According to DFT-r2SCAN, orthorhombic Al2 Ga1 P3 (space group Imm2, no. 44) (under uniaxial strain of +2% in the [100] direction) has a longest distance from Al to its first shell of neighbours of 2.381 Å and a mean transverse strain of -0.480 %.
At the DFT-r2SCAN level, Cu4AlGaS6 (space group Cm) (+2.4% biaxial strain in the (001) plane) shows a longest distance from Al to its first shell of neighbours of 2.306 Å and a strain normal to the (001) plane of -1.718 %.